Calculations on AuS (gold monosulfide) (C2/m) with GLLB-SC yield a computed GLLB-SC band gap of 0.00 eV.